Computed values

Within DFT (r2SCAN), InPdAu3Sn3 [Pm] is found to have a density of states within about 0.4 eV of the Fermi level of 0.359 states/eV per atom. Within DFT-LDA, La2TiMoN4 [P-6m2] is found to have a density of states within about 0.4 eV of the Fermi level of 0.250 states/eV per atom.